Relaxed structures from a DFT study of these cases:
- an O vacancy with added N near the interface of orthorhombic HfO2(100) on amorphous SiO2
- an O vacancy near the interface of orthorhombic HfO2(100) on amorphous SiO2

They can include metastable forms and reference structures, such as a clean host or a free molecule. Learned potentials proposed many of the starting structures, and made any amorphous part.

A periodic cell (Hf50NO173Si37, charge +1), relaxed in HSE06:
261
Lattice="11.2608 0 0 0.0512 11.2991 0 0 0 25.829" pbc="T T T"
O 9.632 7.97 0.013
O 11.166 10.218 0.035
O 6.717 1.061 0.142
O 2.854 6.009 0.175
O 4.93 7.643 0.215
O 9.273 1.887 0.282
O 0.316 6.749 0.333
O 7.229 8.835 0.259
O 4.87 4.131 0.423
O 2.443 10.915 0.383
Hf 2.405 1.824 0.923
Hf 9.072 4.095 0.929
Hf 1.076 4.936 0.924
Hf 3.541 9.288 1.077
Hf 11.246 8.565 1.18
Hf 6.808 10.671 1.25
Hf 5.886 2.772 1.339
Hf 4.618 5.868 1.264
Hf 10.425 0.595 1.42
Hf 8.19 7.37 1.393
O 4.227 1.585 1.778
O 10.861 3.679 1.833
O 8.758 10.692 1.753
O 6.548 6.177 1.876
O 1.845 8.422 1.895
O 0.944 1.078 2.447
O 7.677 3.305 2.407
O 2.018 3.383 2.413
O 5.317 10.046 2.398
O 9.886 7.89 2.548
O 8.856 5.575 2.56
O 4.149 7.874 2.632
O 6.473 0.996 2.722
O 3.244 5.556 2.658
O 10.992 10.179 2.678
O 0.729 6.096 2.939
O 5.306 3.958 3.034
O 7.481 8.633 2.982
O 3.017 10.667 3.023
O 9.772 1.603 3.11
Hf 4.594 0.495 3.581
Hf 0.267 2.817 3.586
Hf 7.035 5.073 3.616
Hf 2.413 7.28 3.584
Hf 9.238 9.643 3.697
Hf 5.63 8.545 3.939
Hf 7.931 1.783 4.005
Hf 3.428 4.033 3.982
Hf 10.268 6.261 3.987
Hf 1.261 10.817 3.97
O 3.487 1.942 4.457
O 10.302 4.201 4.506
O 5.814 6.486 4.467
O 1.249 8.733 4.499
O 8.088 11.04 4.55
O 0.511 1.267 5.025
O 7.288 3.533 5.043
O 9.537 8.058 5.031
O 5.051 10.304 5.01
O 2.745 5.781 5.088
O 1.67 3.519 5.18
O 8.435 5.791 5.176
O 3.93 8.032 5.222
O 6.168 1.272 5.307
O 10.678 10.318 5.283
O 4.667 4.227 5.701
O 0.168 6.494 5.713
O 6.928 8.785 5.67
O 2.453 11.029 5.713
O 9.135 1.992 5.768
Hf 2.285 1.778 6.237
Hf 9.076 4.048 6.242
Hf 4.564 6.296 6.221
Hf 0.079 8.573 6.247
Hf 6.831 10.831 6.265
Hf 8.093 7.389 6.544
Hf 10.323 0.598 6.623
Hf 5.847 2.844 6.622
Hf 1.371 5.091 6.603
Hf 3.64 9.622 6.568
O 10.898 3.937 7.147
O 6.396 6.206 7.097
O 1.92 8.491 7.109
O 4.115 1.721 7.162
O 8.629 10.782 7.227
O 0.835 1.119 7.609
O 3.149 5.625 7.635
O 9.86 7.92 7.603
O 5.392 10.175 7.63
O 7.619 3.404 7.698
O 1.994 3.365 7.848
O 8.74 5.644 7.767
O 4.277 7.92 7.812
O 10.993 10.166 7.884
O 6.489 1.132 7.958
O 0.778 6.213 8.321
O 7.515 8.519 8.313
O 3.074 10.738 8.338
O 5.258 3.925 8.393
O 9.733 1.7 8.461
Hf 2.52 7.368 8.803
Hf 4.664 0.647 8.904
Hf 0.195 2.853 8.879
Hf 6.921 5.181 8.851
Hf 9.205 9.692 8.904
Hf 10.162 6.337 9.079
Hf 5.69 8.632 9.211
Hf 1.264 10.765 9.196
Hf 7.878 1.927 9.317
Hf 3.44 3.961 9.273
O 1.256 8.703 9.632
O 5.68 6.557 9.669
O 10.245 4.29 9.753
O 3.468 1.947 9.894
O 0.577 1.195 10.145
O 9.581 8.07 10.138
O 8.291 11.212 10.117
O 2.755 5.779 10.178
O 5.19 10.416 10.222
O 8.375 5.93 10.332
O 7.23 3.699 10.372
O 1.591 3.521 10.484
O 3.89 8.135 10.507
O 10.751 10.286 10.506
O 6.112 1.428 10.554
O 7.036 8.96 10.868
O 11.273 6.498 10.957
O 2.447 10.838 11.034
O 4.602 4.255 11.058
O 8.99 2.213 11.162
Hf 0.131 8.501 11.341
Hf 4.447 6.347 11.412
Hf 8.996 4.28 11.465
Hf 6.66 10.923 11.495
Hf 10.215 0.68 11.599
Hf 2.13 1.583 11.614
Hf 1.27 5.162 11.634
Hf 8.194 7.531 11.736
Hf 5.926 3.029 12.082
O 6.37 6.358 12.115
Hf 3.382 9.463 12.228
O 10.823 4.082 12.332
O 1.773 8.306 12.29
N 0.217 1.92 12.625
O 2.812 5.954 12.724
O 9.777 8.467 12.704
O 0.757 0.593 12.844
O 3.776 1.272 12.806
O 8.816 5.885 12.946
O 5.184 10.403 12.99
O 9.338 10.943 13.036
O 6.347 1.197 13.063
O 2.128 3.365 13.176
O 7.523 3.871 13.159
O 4.594 7.681 13.156
O 7.247 8.33 13.402
Si 6.106 7.24 13.522
Si 0.435 3.411 13.572
O 4.775 3.582 13.639
Si 4.942 0.583 13.699
O 0.77 5.253 13.852
Si 9.82 9.634 13.876
Si 7.871 5.207 14.113
O 2.759 9.88 14.083
Si 3.348 3.626 14.341
Si 2.137 6.062 14.251
O 0.124 9.484 14.273
O 6.553 6.076 14.587
O 1.875 7.479 14.905
Si 1.606 9.099 14.874
O 11.2 2.992 15.007
O 3.072 5.05 15.086
O 8.893 9.502 15.17
O 4.857 0.776 15.316
O 2.959 2.467 15.405
O 8.758 5.045 15.448
O 0.353 0.449 15.964
Si 11.071 1.934 16.205
Si 4.167 1.897 16.313
O 1.544 9.502 16.45
O 9.492 1.778 16.518
O 5.073 3.238 16.526
O 9.609 7.375 16.466
Si 9.414 5.796 16.746
Si 9.114 8.911 16.656
O 10.776 5.021 17.139
Si 0.474 10.541 17.058
O 7.483 3.196 17.311
O 10.301 9.799 17.315
O 0.578 2.644 17.435
O 7.71 9.02 17.479
O 3.718 1.417 17.797
Si 8.663 2.247 17.817
Si 6.021 3.66 17.765
O 8.557 5.665 18.085
Si 11.041 3.817 18.206
O 6.045 5.221 18.21
O 0.92 11.227 18.452
O 8.035 0.971 18.566
O 9.67 3.121 18.746
O 5.561 2.766 19.023
Si 7.023 8.888 18.959
Si 7.31 5.841 19.058
O 5.405 9.015 19.183
Si 4.25 1.866 19.288
O 0.666 4.297 19.426
O 7.295 7.389 19.465
O 1.243 6.878 19.694
Si 8.404 0.14 19.899
O 7.721 10.006 19.89
Si 0.307 10.907 19.915
O 10.03 11.28 19.976
O 4.687 0.55 20.088
O 0.453 9.324 20.055
O 3.286 2.689 20.317
O 7.484 5.021 20.431
Si 1.169 5.431 20.41
O 3.009 8.743 20.381
Si 1.486 8.225 20.558
Si 4.611 8.772 20.594
O 2.651 5.122 20.929
O 0.979 0.414 21.097
O 7.985 1.003 21.174
O 5.089 4.34 21.201
O 5.091 7.422 21.345
Si 3.571 3.901 21.392
Si 4.669 0.189 21.669
Si 6.581 4.616 21.705
O 0.187 5.508 21.693
O 5.005 9.913 21.675
O 1.039 7.943 22.093
O 3.252 0.485 22.325
O 7.206 3.279 22.33
Si 7.237 1.679 22.396
Si 1.675 0.655 22.516
O 5.756 1.049 22.492
O 6.48 5.793 22.814
Si 0.431 6.629 22.832
Si 5.425 7.019 22.875
O 3.356 3.639 22.982
O 1.359 2.122 23.126
O 1.247 10.873 23.639
O 8.083 1.363 23.748
O 4.071 6.667 23.666
O 10.327 6.768 23.672
O 6.135 8.231 23.712
O 1.588 6.227 23.867
Si 2.494 2.828 24.086
Si 2.806 6.95 24.658
O 3.299 1.726 24.929
Si 7.908 1.896 25.235
O 2.638 8.475 25.16
Si 5.856 8.678 25.216
Si 1.148 11.058 25.221
Si 10.127 6.423 25.251
O 1.867 3.561 25.453
O 10.623 4.772 25.491
O 7.417 3.394 25.6
O 5.191 10.098 25.622
O 0.586 1.221 25.751
O 8.589 5.876 25.801

A periodic cell (Hf50NO173Si37, net moment 1 μB), relaxed in HSE06:
261
Lattice="11.2608 0 0 0.0512 11.2991 0 0 0 25.829" pbc="T T T"
O 9.646 7.975 0.015
O 11.168 10.222 0.038
O 6.716 1.078 0.146
O 2.875 6.012 0.166
O 4.94 7.642 0.22
O 9.276 1.909 0.291
O 0.34 6.765 0.329
O 7.239 8.845 0.265
O 4.873 4.15 0.422
O 2.448 10.92 0.385
Hf 2.401 1.835 0.945
Hf 9.078 4.116 0.95
Hf 1.091 4.959 0.957
Hf 3.549 9.296 1.089
Hf 11.254 8.574 1.192
Hf 4.622 5.875 1.29
Hf 6.809 10.685 1.256
Hf 10.424 0.609 1.43
Hf 5.881 2.793 1.351
Hf 8.196 7.381 1.404
O 8.759 10.707 1.75
O 4.225 1.605 1.783
O 10.867 3.7 1.845
O 6.556 6.191 1.88
O 1.855 8.429 1.897
O 0.944 1.091 2.444
O 7.671 3.323 2.417
O 2.015 3.392 2.43
O 5.318 10.053 2.397
O 8.857 5.591 2.573
O 4.154 7.877 2.642
O 9.89 7.904 2.556
O 6.465 1.014 2.718
O 3.214 5.565 2.657
O 10.995 10.191 2.669
O 0.724 6.117 2.944
O 5.295 3.999 3.028
O 7.483 8.64 2.985
O 3.021 10.68 3.014
O 9.77 1.623 3.107
Hf 4.596 0.509 3.594
Hf 0.263 2.836 3.605
Hf 7.035 5.094 3.639
Hf 2.418 7.293 3.608
Hf 9.242 9.657 3.707
Hf 7.922 1.806 4.012
Hf 3.423 4.054 4.008
Hf 10.269 6.275 4.011
Hf 5.637 8.554 3.957
Hf 1.264 10.833 3.971
O 3.49 1.963 4.455
O 10.305 4.221 4.516
O 5.809 6.499 4.478
O 1.254 8.749 4.501
O 8.075 11.057 4.526
O 0.515 1.281 5.008
O 7.277 3.555 5.048
O 9.535 8.073 5.046
O 5.052 10.315 5.01
O 2.743 5.801 5.108
O 1.674 3.533 5.206
O 8.439 5.804 5.197
O 3.931 8.047 5.237
O 10.678 10.336 5.242
O 6.161 1.293 5.301
O 9.131 2.022 5.748
O 4.659 4.248 5.712
O 0.176 6.51 5.72
O 6.928 8.791 5.674
O 2.462 11.043 5.705
Hf 0.076 8.595 6.25
Hf 2.296 1.788 6.257
Hf 9.071 4.069 6.276
Hf 4.555 6.318 6.261
Hf 6.827 10.849 6.262
Hf 10.321 0.625 6.593
Hf 5.835 2.865 6.645
Hf 1.359 5.109 6.644
Hf 8.086 7.395 6.581
Hf 3.637 9.635 6.596
O 6.4 6.206 7.103
O 1.914 8.518 7.126
O 4.116 1.733 7.169
O 10.897 3.957 7.157
O 8.64 10.786 7.163
O 0.826 1.131 7.565
O 9.865 7.927 7.628
O 5.394 10.197 7.628
O 7.61 3.422 7.699
O 3.144 5.638 7.673
O 8.748 5.661 7.813
O 4.262 7.938 7.835
O 11.001 10.169 7.791
O 6.5 1.148 7.939
O 1.986 3.373 7.902
O 0.767 6.231 8.335
O 7.503 8.526 8.322
O 3.069 10.776 8.349
O 9.741 1.732 8.415
O 5.242 3.94 8.406
Hf 9.201 9.691 8.85
Hf 4.722 0.633 8.922
Hf 0.187 2.867 8.917
Hf 6.923 5.19 8.884
Hf 2.498 7.392 8.855
Hf 1.223 10.776 9.128
Hf 10.172 6.386 9.166
Hf 7.898 1.911 9.324
Hf 3.417 4.012 9.325
Hf 5.681 8.661 9.267
O 1.212 8.723 9.643
O 5.68 6.569 9.67
O 10.275 4.319 9.812
O 3.533 1.955 9.948
O 8.248 11.203 9.956
O 0.663 1.225 10.059
O 2.727 5.807 10.232
O 9.559 8.13 10.214
O 5.135 10.423 10.216
O 10.675 10.332 10.324
O 7.271 3.697 10.381
O 8.382 5.942 10.371
O 3.869 8.157 10.508
O 6.158 1.442 10.586
O 1.606 3.527 10.597
O 6.955 8.903 10.945
O 4.636 4.284 11.031
O 11.266 6.534 10.995
O 9.085 2.188 11.127
O 2.28 10.806 11.085
Hf 4.45 6.372 11.411
Hf 0.12 8.627 11.41
Hf 2.18 1.533 11.479
Hf 9.007 4.249 11.467
Hf 9.858 0.363 11.64
Hf 6.675 10.912 11.638
Hf 1.243 5.247 11.826
Hf 8.2 7.526 11.817
Hf 5.894 3.037 12.078
O 6.364 6.32 12.138
O 1.806 8.207 12.279
Hf 3.336 9.452 12.277
O 10.824 3.971 12.485
N 0.224 1.443 12.556
O 8.382 10.99 12.591
O 3.011 5.797 12.801
O 3.452 1.01 12.946
O 9.867 8.153 12.859
O 10.938 10.29 12.908
O 8.765 5.776 12.954
O 5.147 10.354 13.048
O 6.064 1.256 13.089
O 4.611 7.708 13.134
O 1.905 3.304 13.245
O 7.463 3.779 13.194
Si 0.293 2.892 13.425
Si 6.087 7.186 13.549
O 7.276 8.223 13.526
O 4.547 3.415 13.559
Si 4.769 0.51 13.753
O 0.809 5.824 13.752
Si 10.304 9.251 13.995
Si 7.806 5.127 14.114
O 2.716 9.845 14.146
Si 2.285 6.109 14.291
Si 3.174 3.511 14.357
O 6.467 5.968 14.592
O 0.319 8.708 14.805
O 11.064 2.714 14.902
Si 1.892 8.908 15.148
O 9.18 9.582 15.109
O 2.913 4.887 15.151
O 2.548 7.425 15.16
O 4.752 0.674 15.378
O 2.851 2.35 15.444
O 8.694 4.972 15.451
O 0.389 0.3 15.973
Si 11.047 1.77 16.208
Si 4.088 1.828 16.337
O 9.501 7.338 16.424
O 5.029 3.155 16.502
O 9.487 1.58 16.58
Si 9.2 8.925 16.603
Si 9.389 5.755 16.698
O 1.821 9.51 16.669
O 10.777 4.995 17.045
Si 0.59 10.448 17.128
O 0.556 2.613 17.348
O 7.463 3.083 17.267
O 7.778 9.133 17.405
O 10.441 9.652 17.37
Si 6.007 3.591 17.709
O 3.665 1.395 17.845
Si 8.652 2.173 17.823
Si 11.036 3.8 18.122
O 6.064 5.163 18.117
O 8.597 5.565 18.076
O 0.926 11.264 18.487
O 8.009 0.955 18.649
O 9.675 3.094 18.685
Si 7.062 8.902 18.868
O 5.537 2.762 19.01
Si 7.307 5.804 18.976
O 5.448 9.049 19.154
Si 4.236 1.858 19.308
O 0.647 4.313 19.349
O 7.29 7.371 19.276
O 1.258 6.884 19.674
Si 8.416 0.088 19.943
O 7.778 9.934 19.884
Si 0.329 10.921 19.947
O 10.044 11.261 20.008
O 4.703 0.555 20.112
O 0.522 9.343 20.079
O 3.279 2.669 20.352
O 7.445 5.057 20.394
Si 1.152 5.425 20.366
O 3.067 8.712 20.376
Si 1.536 8.215 20.556
Si 4.672 8.78 20.574
O 2.625 5.098 20.902
O 0.982 0.449 21.122
O 7.979 0.899 21.243
O 5.069 4.35 21.194
O 5.175 7.435 21.325
Si 3.556 3.901 21.402
Si 4.679 0.186 21.69
Si 6.57 4.619 21.674
O 0.182 5.51 21.662
O 5.044 9.915 21.67
O 1.079 7.922 22.084
O 7.217 3.267 22.247
O 3.257 0.453 22.343
Si 7.234 1.672 22.407
Si 1.685 0.665 22.541
O 5.745 1.066 22.523
O 6.487 5.775 22.808
Si 0.454 6.612 22.822
Si 5.454 7.024 22.868
O 3.355 3.663 22.997
O 1.378 2.136 23.142
O 4.08 6.691 23.634
O 1.241 10.881 23.65
O 10.355 6.763 23.67
O 6.163 8.221 23.723
O 8.085 1.409 23.762
O 1.613 6.209 23.853
Si 2.503 2.846 24.111
Si 2.822 6.953 24.65
O 3.308 1.739 24.943
O 2.653 8.477 25.154
Si 5.867 8.676 25.225
Si 1.149 11.065 25.234
Si 7.908 1.923 25.255
Si 10.147 6.431 25.257
O 1.872 3.572 25.477
O 10.637 4.786 25.509
O 7.417 3.419 25.615
O 5.199 10.099 25.618
O 0.586 1.229 25.754
O 8.602 5.887 25.805

A periodic cell (Hf50NO173Si37, charge -1), relaxed in HSE06:
261
Lattice="11.2608 0 0 0.0512 11.2991 0 0 0 25.829" pbc="T T T"
O 9.643 7.968 0.023
O 11.166 10.209 0.039
O 6.712 1.068 0.144
O 2.875 6.004 0.162
O 4.937 7.63 0.225
O 9.272 1.899 0.285
O 0.341 6.763 0.329
O 7.235 8.84 0.267
O 4.872 4.146 0.414
O 2.444 10.915 0.39
Hf 2.39 1.829 0.954
Hf 9.072 4.111 0.955
Hf 1.091 4.958 0.976
Hf 3.545 9.297 1.112
Hf 11.248 8.567 1.204
Hf 4.616 5.864 1.301
Hf 6.804 10.68 1.267
Hf 10.416 0.602 1.436
Hf 5.873 2.788 1.352
Hf 8.19 7.374 1.412
O 8.753 10.702 1.747
O 4.217 1.6 1.782
O 10.861 3.692 1.844
O 6.552 6.184 1.879
O 1.851 8.422 1.899
O 0.938 1.082 2.445
O 7.662 3.316 2.414
O 2.004 3.382 2.429
O 5.311 10.044 2.404
O 3.188 5.555 2.648
O 8.851 5.584 2.573
O 4.147 7.866 2.649
O 9.881 7.897 2.562
O 6.453 1.01 2.714
O 10.986 10.185 2.672
O 0.71 6.111 2.941
O 5.282 4.007 3.015
O 7.474 8.635 2.985
O 3.016 10.671 3.011
O 9.759 1.617 3.103
Hf 4.591 0.504 3.607
Hf 0.253 2.829 3.614
Hf 7.029 5.089 3.647
Hf 2.412 7.287 3.622
Hf 9.236 9.65 3.721
Hf 7.912 1.799 4.019
Hf 3.413 4.05 4.014
Hf 10.259 6.269 4.024
Hf 5.632 8.546 3.972
Hf 1.258 10.823 3.981
O 3.481 1.959 4.447
O 10.295 4.213 4.514
O 5.801 6.491 4.476
O 1.244 8.741 4.499
O 8.06 11.049 4.519
O 0.504 1.272 5.006
O 7.265 3.548 5.045
O 5.041 10.308 5.015
O 2.735 5.792 5.103
O 9.524 8.066 5.051
O 1.663 3.526 5.2
O 8.432 5.795 5.199
O 3.923 8.038 5.241
O 10.674 10.327 5.242
O 6.149 1.286 5.294
O 9.121 2.012 5.742
O 4.647 4.239 5.708
O 0.172 6.504 5.716
O 6.917 8.783 5.676
O 2.458 11.036 5.702
Hf 2.287 1.784 6.266
Hf 9.057 4.059 6.289
Hf 4.545 6.309 6.277
Hf 0.065 8.589 6.266
Hf 6.813 10.847 6.277
Hf 10.31 0.617 6.605
Hf 8.075 7.388 6.598
Hf 3.63 9.629 6.614
Hf 5.819 2.854 6.66
Hf 1.35 5.099 6.653
O 6.391 6.189 7.102
O 1.906 8.51 7.125
O 8.635 10.765 7.143
O 4.102 1.719 7.164
O 10.886 3.946 7.153
O 0.824 1.121 7.564
O 9.859 7.912 7.628
O 5.391 10.184 7.637
O 7.599 3.411 7.698
O 3.13 5.637 7.665
O 8.735 5.651 7.815
O 4.257 7.929 7.838
O 10.988 10.162 7.794
O 6.474 1.15 7.93
O 1.974 3.368 7.893
O 0.758 6.22 8.332
O 7.494 8.505 8.324
O 9.726 1.717 8.396
O 5.226 3.93 8.407
O 3.062 10.76 8.353
Hf 0.183 2.853 8.928
Hf 6.913 5.174 8.9
Hf 2.493 7.374 8.866
Hf 9.179 9.693 8.871
Hf 4.704 0.632 8.957
Hf 1.215 10.759 9.138
Hf 10.165 6.375 9.175
Hf 7.891 1.885 9.333
Hf 5.676 8.662 9.284
Hf 3.401 3.971 9.357
O 1.196 8.704 9.634
O 5.677 6.561 9.673
O 10.26 4.305 9.796
O 3.501 1.946 9.934
O 8.143 11.167 9.868
O 0.609 1.194 10.055
O 2.719 5.793 10.239
O 9.551 8.119 10.216
O 5.125 10.416 10.235
O 10.656 10.327 10.329
O 7.263 3.684 10.389
O 8.38 5.924 10.375
O 3.866 8.149 10.501
O 6.145 1.438 10.596
O 1.576 3.519 10.583
O 4.629 4.275 11.039
O 11.258 6.511 10.994
O 6.961 8.892 10.951
O 9.098 2.171 11.099
O 2.243 10.782 11.087
Hf 4.437 6.365 11.415
Hf 0.117 8.613 11.415
Hf 9.022 4.222 11.472
Hf 2.071 1.519 11.559
Hf 6.736 10.912 11.641
Hf 10.048 0.435 11.694
Hf 8.2 7.503 11.817
Hf 1.228 5.233 11.859
Hf 5.887 3.023 12.089
O 6.355 6.31 12.138
O 1.822 8.194 12.263
Hf 3.335 9.469 12.268
O 10.814 3.995 12.511
O 8.459 11.051 12.529
N 0.319 1.403 12.643
O 3.015 5.793 12.814
O 3.487 1.008 12.919
O 9.87 8.076 12.873
O 10.961 10.182 12.887
O 8.746 5.756 12.954
O 5.168 10.344 13.05
O 6.097 1.248 13.104
O 4.61 7.705 13.135
O 1.907 3.349 13.231
O 7.456 3.758 13.211
Si 0.29 2.84 13.399
Si 6.083 7.179 13.545
O 7.277 8.212 13.526
O 4.554 3.419 13.576
Si 4.787 0.503 13.736
O 0.814 5.872 13.768
Si 10.311 9.186 13.989
Si 7.796 5.113 14.116
O 2.705 9.846 14.139
Si 3.164 3.528 14.345
Si 2.294 6.126 14.302
O 6.46 5.962 14.593
O 0.317 8.675 14.838
O 11.068 2.813 14.909
O 9.18 9.555 15.09
O 2.916 4.898 15.162
O 2.57 7.438 15.18
Si 1.892 8.913 15.15
O 4.75 0.676 15.369
O 2.845 2.362 15.435
O 8.683 4.981 15.461
O 0.384 0.336 15.96
Si 11.053 1.817 16.167
Si 4.082 1.832 16.317
O 5.029 3.154 16.505
O 9.5 7.343 16.453
O 9.491 1.615 16.554
Si 9.199 8.932 16.595
Si 9.384 5.756 16.703
O 1.814 9.543 16.665
O 10.775 5.009 17.064
Si 0.578 10.484 17.108
O 0.558 2.622 17.346
O 7.461 3.085 17.282
O 7.774 9.142 17.398
O 10.429 9.685 17.357
Si 6.002 3.587 17.712
O 3.658 1.401 17.833
Si 8.663 2.178 17.81
Si 11.038 3.801 18.122
O 6.053 5.159 18.128
O 8.588 5.559 18.081
O 0.905 11.286 18.483
O 8.036 0.944 18.629
O 9.679 3.093 18.689
Si 7.058 8.906 18.858
O 5.531 2.757 19.015
Si 7.3 5.804 18.976
O 5.443 9.048 19.15
Si 4.224 1.857 19.297
O 7.285 7.375 19.268
O 0.646 4.308 19.358
O 1.261 6.879 19.676
Si 8.416 0.088 19.936
O 7.767 9.94 19.88
Si 0.328 10.921 19.941
O 10.04 11.241 20.041
O 4.68 0.549 20.102
O 0.534 9.343 20.056
O 3.274 2.669 20.35
O 7.436 5.068 20.4
Si 1.15 5.422 20.371
O 3.069 8.705 20.384
Si 1.535 8.214 20.552
Si 4.674 8.78 20.574
O 2.622 5.096 20.911
O 0.984 0.44 21.122
O 7.965 0.913 21.225
O 5.064 4.346 21.203
O 5.182 7.438 21.328
Si 3.551 3.895 21.407
Si 4.67 0.189 21.681
Si 6.565 4.623 21.679
O 0.178 5.513 21.665
O 5.047 9.92 21.666
O 1.06 7.93 22.078
O 3.252 0.448 22.346
O 7.218 3.273 22.25
Si 7.228 1.677 22.401
Si 1.68 0.659 22.545
O 5.735 1.077 22.507
O 6.483 5.777 22.814
Si 0.448 6.618 22.824
Si 5.451 7.027 22.874
O 3.346 3.654 23
O 1.37 2.13 23.142
O 4.075 6.693 23.63
O 10.351 6.761 23.675
O 6.156 8.224 23.729
O 1.238 10.875 23.653
O 8.073 1.402 23.756
O 1.613 6.22 23.847
Si 2.493 2.84 24.119
Si 2.822 6.955 24.656
O 3.297 1.73 24.944
O 2.656 8.477 25.157
Si 5.859 8.671 25.237
Si 1.145 11.055 25.24
Si 7.902 1.914 25.254
Si 10.145 6.426 25.265
O 1.865 3.568 25.482
O 10.636 4.784 25.516
O 7.413 3.411 25.611
O 5.191 10.092 25.628
O 0.579 1.22 25.754
O 8.598 5.881 25.805
